compound & symmetry & system & functional & BEEF-vdW adsorption energy of CO [eV] \\
\hline
ZrTa5C6 (10-1) & C2/m, #12 & - & BEEF-vdW, on RPBE's structures & -0.78 \\
AlB2-type niobium diboride (0001) & - & slab: large & BEEF-vdW, on RPBE's structures & -2.22 \\
Pt2Ag3 (0001) & R-3m, #166 & - & BEEF-vdW, on RPBE's structures & -0.04 \\
TaRuB (311) & Pmma, #51 & - & BEEF-vdW, on RPBE's structures & -1.84 \\